{"compound": "corundum-type indium oxide", "space_group": "R3̄c", "system": "(0001) surface plane, 7.2 Å thin film", "experiment": "In2O3 (Ia-3): electron affinity = 4.5 eV", "method": "HSE06@PBE", "EA [eV]": 4.58}
{"compound": "PtPdSi", "space_group": "P6̄2m", "system": "(101̄0) surface plane, 11.2 Å thin film", "method": "PBE", "work function Φ [eV]": 4.83}
{"compound": "Y₂Sc₃N₅", "space_group": "C2/m", "system": "N_Sc× center (site 2 of 2), periodic cell with 30 atoms", "method": "r2SCAN", "average outward breathing displacement of the defect's nearest neighbours [Å]": 0.153, "largest displacement of a host atom [Å]": 0.228}
{"compound": "dicalcium germanide (Ca₂Ge)", "space_group": "I4/mmm", "system": "Na_Ca center, (001)-oriented, in-plane biaxial strain of +1.5%, 1 of 16 sites doped", "method": "PBE", "remark": "doubtful", "M_tot per cell [μB]": 1}
{"compound": "Au₂Cu", "space_group": "P3̄m1", "system": "(0001) surface plane, 19.8 Å thin film", "method": "PW91", "remark": "doubtful: the k-mesh, or the interpolation on it, may be too coarse", "density of states N(E) averaged over approximately E_F ± 0.2 eV [states/eV per atom]": 0.280}
{"compound": "In₈Al₄P₁₀SbAs", "space_group": "Cm", "method": "PET-OMat-S+D3(BJ) (machine-learned potential)", "bulk modulus K [GPa]": 67}
{"compound": "CdHg₂S₃", "space_group": "P3m1", "system": "(112̄0) surface plane, 6.3 Å thin film", "method": "LDA", "E_vac − E_VBM [eV]": 5.93}
{"compound": "bismuth telluroiodide (BiTeI)", "space_group": "P6₃mc", "system": "two-dimensional (2D) nanosheet, 4 monolayers", "method": "r2SCAN+D3(BJ)", "remark": "doubtful", "EA [eV]": 3.87}
{"compound": "β-indium monoselenide", "space_group": "P6₃/mmc", "system": "two-dimensional (2D) nanosheet, 1 layer thick", "method": "PBE+D3(BJ)", "cleavage energy E_cl [J/m^2]": 0.29}
{"compound": "HfZrSi2O8", "space_group": "I-4m2", "method": "HSE06@PBE", "calculated largest E_g near the Fermi energy [eV]": 6.812, "calculated ε(lowest unoccupied) − ε(highest occupied) [eV]": 6.812}
{"compound": "rock-salt lithium chloride", "space_group": "Fm3̄m", "experiment": "band gap = 9.4 eV (rock salt, mostly low-temperature values)", "method": "HSE06@PBE", "calculated band gap [eV]": 7.68}
{"compound": "WMoAl₁₀", "space_group": "P312", "system": "Zn_Al center (site 2 of 5), 1 of 30 replaced", "method": "PBEsol", "remark": "doubtful: it includes the strain energy of another functional's geometry", "substitutional energy [eV]": 0.58}